Calculated properties

compound & system & theory & remark & C_Q(¹⁷O) [MHz] & electric-field-gradient (EFG) asymmetry η \\
\hline
glassy InGaZnO$_4$ & O atom (bonded to 1 In and 3 Zn; 3.32 Å from the defect) at interstitial H (charge -1; as a hydroxyl; nearest metals Zn at 2.3 Å, Zn at 2.5 Å, Ga at 2.6 Å, Zn at 2.6 Å and Ga at 2.7 Å) & r2SCAN meta-GGA & such values missed their lab check; a learned potential made the glass; metals trap two of the electrons, and in HSE06 such forms are almost never as stable as charge +1; the sign means little, as η is near 1 & -2.28 & 0.96 \\